Simulation summary

Formula; Symmetry; Case; Theory; Remark; Result
SrCoPdO₆; P-31m, No. 162; -; BEEF-vdW; -; largest spin moment on one atom 1.118 μB
MnCu₂SO₆; R3, No. 146; -; HSE06; doubtful; largest spin moment on one atom 4.502 μB
KCuGaF₆; C2, No. 5; -; PBEsol; -; largest spin moment on one atom 0.726 μB
ScCr2AlO6; R3; -; M06; -; largest spin moment on one atom 3.001 μB
Ag₂CuF₄; Cmce, No. 64; under biaxial strain of -0.5% in the (001) plane; SCAN; -; largest spin moment on one atom 0.741 μB
BaNiO₂; P3₁21, No. 152; -; PBEsol+SOC; -; "largest spin moment on one atom 1.417 μB; largest orbital moment on one atom, in size 0.127 μB"
SrFeBi₂O₆; R3, No. 146; up-up-down spin configuration; r2SCAN; -; "largest spin moment on one atom 4.002 μB; energy relative to the parallel start 5.787 meV per Fe atom"
NiGeF₄; C2/c, No. 15; at 3 GPa; HSE06; -; largest spin moment on one atom 1.789 μB